Within MACE-MPA-0+D3(BJ) (machine-learned potential), ordered In₀.₁₂₅Ga₀.₈₇₅Se₀.₇₅S₀.₂₅ (P3m1) (uniaxial [11-20] strain of -2%) is found to have a lowest optical phonon at the zone centre (negative if imaginary) of 10.56 cm⁻¹.

B₂Ni (Pmmn) was studied in PET-OMat-S (machine-learned potential), where its lowest optical phonon at the zone centre (negative if imaginary) equals 175.2 cm⁻¹.

Within HSE06 hybrid DFT, L10 IrNb is found to have a lowest optical phonon at the zone centre (negative if imaginary) of 149.8 cm⁻¹.

Au₃BiInSn (R3) (+1.8% [11-20]/[1-100] shear strain) was studied in r2SCAN meta-GGA, where its lowest optical phonon at the zone centre (negative if imaginary) equals 35.06 cm⁻¹.

In₃N₇Sc₄ (R3m) (uniaxial [0001] strain of -1.5%) was studied in r2SCAN meta-GGA, where its lowest optical phonon at the zone centre (negative if imaginary) equals 69.91 cm⁻¹, its mean electronic relative permittivity equals 8.516 and its long-wavelength refractive index (mean over directions) equals 2.918.

Cu₂Ti₅W (I4/mmm) was studied in DFT (PBEsol), where its lowest optical phonon at the zone centre (negative if imaginary) equals 58.11 cm⁻¹, its resistivity from phonons at 300 K (in the basal plane) equals 57.60 μΩ cm, its resistivity from phonons at 300 K (along c) equals 79.78 μΩ cm, its electron-phonon coupling constant λ equals 0.829 and its electrons' mean free path at 300 K equals 1.639 nm.

Within SevenNet-0+D3(BJ) (machine-learned potential), ordered In₀.₆Al₀.₄P₀.₄Sb₀.₆ (R3m) (lattice parameters set to In₃Al₂As₂Sb₃ values) is found to have a lowest optical phonon at the zone centre (negative if imaginary) of 21.01 cm⁻¹.

Ag₃SbTe₃ (R3c) was studied in r2SCAN meta-GGA, where its lowest optical phonon at the zone centre (negative if imaginary) equals 10.49 cm⁻¹.

β-silver aluminate (-3.6% (001) biaxial strain, out-of-plane dimension fixed) was studied in r2SCAN meta-GGA, where its lowest optical phonon at the zone centre (negative if imaginary) equals 54.00 cm⁻¹, its mean electronic relative permittivity equals 3.933 and its long-wavelength refractive index (mean over directions) equals 1.983.

Within AM05, CuTiZr₂ (P4/mmm) is found to have a lowest optical phonon at the zone centre (negative if imaginary) of 115.8 cm⁻¹.

Within DFT (PBEsol), BaGePtZn₂ (I4mm) is found to have a lowest optical phonon at the zone centre (negative if imaginary) of 65.13 cm⁻¹, a resistivity from phonons at 300 K (in the basal plane) of 31.04 μΩ cm, a resistivity from phonons at 300 K (along c) of 20.25 μΩ cm, an electron-phonon coupling constant λ of 0.428 and an electrons' mean free path at 300 K of 8.286 nm.

Pb₆SSe₅ (C2/m) (-1% isotropic strain within the (100) plane) was studied in r2SCAN meta-GGA, where its lowest optical phonon at the zone centre (negative if imaginary) equals 17.98 cm⁻¹.